First-principles data

With rev-vdW-DF2, we obtain for CHCO adsorbed on the Ir (211) facet a shortest C-Ir distance (adsorbate C, surface Ir) of 2.07 Å, a shortest O-Ir distance (adsorbate O, surface Ir) of 2.10 Å, a C–H bond distance in the adsorbate of 1.10 Å, an intra-adsorbate C–C bond length of 1.45 Å and a C–O bond distance in the adsorbate of 1.29 Å.